Calculations on HCOOH* → CHOH* + O* on Ru(0001) precovered with 1.3 hfac nm⁻² (1.59 nm² cell, hfac: hexafluoroacetylacetonate) with RPBE//rev-vdW-DF2 (remark: the clean surface's cell may differ in width) yield an ETS(covered) − ETS(clean), both relative to the gas phase of 0.07 eV.
With HSE06, we obtain for Al-doped tetragonal ZrO₂ (P42/nmc) with 12.5% cation-site substitution, 3.12% of O sites vacant for charge compensation, and clustered dopants on neighbouring sites (unstrained Zr₂₈Al₄O₆₂ supercell) (remark: not checked against measurements; the tetragonal cell is distorted, and is tetragonal only on average) a shortest pseudocubic lattice parameter of 5.057 angstrom, a pseudocubic lattice parameter bpc, with apc ≤ bpc ≤ cpc of 5.057 angstrom and a longest pseudocubic lattice constant of 5.194 angstrom.
With r2SCAN, we obtain for an O vacancy plus H close to the interface between orthorhombic-phase Hf₀.₅Zr₀.₅O₂(100) and amorphous SiO₂ (5.7 Å deep in a-SiO₂, measured from interface 1) (remark: one site in one model; the same calculation in HSE06 missed its lab check) an Et − EV (+1/0, o-Hf₀.₅Zr₀.₅O₂) of 3.32 eV.
Calculations on the aqueous conversion of [RuO2(H2PO4)(OH)(H2O)] (trigonal bipyramidal, singlet, ligand bound by 1 phosphoryl O, protonated at phosphoryl O ×2) to [RuO(HPO4)(OH)2] (square pyramidal, singlet, ligand bound by 2 phosphoryl O, protonated at phosphoryl O) (balanced by liquid water; ligand, in any protonation state: phosphate) with r²SCAN-D4/SMD//B3LYP-D4 with no outer waters (remark: not checked against measurements; a closed shell was kept, though an open one is lower) yield a ΔG° at 25 °C of 4.3 kJ/mol.